DFT results

rhombohedral Pb3BeS3Se (space group R3m)
functional: PBEsol
ρ: 6.092 g/cc
mean nearest-neighbour distance: 2.526 Å
lattice constant a: 3.788 Å
c lattice constant: 53.01 Å
average of the 4 shortest interatomic distances from the Pb site: 2.886 Å

Pt5InP (space group P4/mmm), +0.75% biaxial strain in the (001) plane
functional: PBEsol
calculated E_g: 0.00 eV